Computed values

The 30° partial dislocation of Shockley type in indium(III) phosphide (InP) (F-43m, no. 216) (Burgers vector 1/6⟨112⟩, line along ⟨110⟩, glide plane (111), core structure: glide set, unreconstructed, dipole array with cores 20 Å apart) was studied in r2SCAN (remark: not checked against measurements; the cell has little or no gap, so it may not be converged), where its shortest In-P bond length at the In core equals 2.48 Å and its max. In-P bond length, In core equals 2.64 Å.